First-principles data

Compound  Symmetry  System  Method  Computed VBM–CBM gap [eV]  experimental value
HfZrN2  C2/m  +2.4% shear strain between [100] and [010]  PBEsol  0.00  -
In2GeSiO7  Cm  -  PBE0@PBE  5.01  -
gallium nitride  -  -  HSE06  3.43  band gap = 3.39 eV (bulk)
LaLuAl2O6  I-42m  -  HSEsol  5.32  -
SnSiC2  P63mc  -  r2SCAN+D3(BJ)  1.94  -
SnGe2O6  C2  -1.2% biaxial strain in the (001) plane  PBE  2.52  -
BiSbI6  -  nanosheet, +2% uniaxial strain along a shortest lattice vector  HSE06  2.89  -
NaLiC2  C2/c  -1.5% biaxial strain in the (001) plane  PBE  3.46  -
SiZrO4  I-4m2  -1.2% biaxial strain in the (001) plane  LDA  3.31  unstrained SiZrO4 (phase not stated): band gap = 6.5 eV
GeSb2S2Te2  Imm2  -  rev-vdW-DF2  0.00  -
BiGaS3  P21/m  on the lattice of BiInS3  PBE0@PBE  2.26  -
Cd2HfSnO6  R3  on the lattice of Zn2HfSnO6  PBE  2.36  -